## gas-phase oxidative addition CuCp + CH3CH2I → Cu(C2H5)CpI
PW6B95-D3(BJ)//ωB97X-D3(BJ) results
remark: the same calculation in ωB97M-V missed its lab check on activation energies; backside and radical paths weren't searched
activation enthalpy at 298 K relative to the separated reactants on the singlet surface: -41.9 kJ/mol

## the gas-phase protolysis MoI4 + HN(CH3)2 → Mo(N(CH3)2)I3 + HI
PW6B95-D3(BJ)//ωB97X-D3(BJ) results
remark: the same calculation in ωB97M-V missed its lab check on activation energies
activation enthalpy at 298 K relative to the separated reactants on the triplet surface: 39.5 kJ/mol